Computed values

Formula  System  Method  Remark  E_initial w.r.t. isolated dangling bond (q = 0) + H2(g) + hole at the InAs VB edge [eV]  Transition-state energy relative to an isolated neutral dangling bond, gas-phase H2 and a hole at the valence-band maximum of InAs [eV]  Final-state energy EFS measured from the separated neutral dangling bond, gas-phase H2 and hole at the top of the InAs valence band [eV]
In DB (neighbors: 2 As, 1 O) near the HfO2/InAs(001) interface (In-terminated InAs)  0.3 Å into the InAs from interface 1, the upper cation-terminated (001) face of InAs against HfO2, total charge +1, reaction: In-H + H in a bond of the channel → bare In + H2  HISS  one path at one site in one model; the bonds that change differ from those named; not checked against measurements  -1.10  -0.17  -1.08